First-principles data

Q: What does r2SCAN+rVV10 give for RuCp2 adsorbed on bare Ti(0001) (coverage 0.84 per nm², intact) (remark: partly dissociated, with a bond stretched by over 18%; may include a change of the slab's magnetic state; the slab's magnetism is unchecked; the slab's magnetism is probably much exaggerated)?
A: The shortest bond from adsorbate Ru to surface Ti is 2.19 Å, the largest change in Ru-C bond length on adsorption is 2.455 Å, the largest change in C-C bond length on adsorption is 0.117 Å and the largest change in C-H bond length on adsorption is 0.021 Å.